Computed values

r²SCAN run on MnCdSe2 in P-6m2, 4 + 4 superlattice (remark: not the ground state) finished: volume = 21.9 Å³ per atom
rSCAN run on AgAuC2O6 in R-3, 1 + 1 superlattice (remark: doubtful: the average over energy may be far from the value at the Fermi level itself, and can even change the other way) finished: density of states within about 0.4 eV of the Fermi level = 0.493 states/eV per atom
r²SCAN run on Pd3Cu2Sb in Cmmm finished: volume = 14.8 Å³ per atom
r²SCAN run on ScTiCuAl3 in P3m1, 1 + 1 superlattice finished: volume = 16.5 Å³ per atom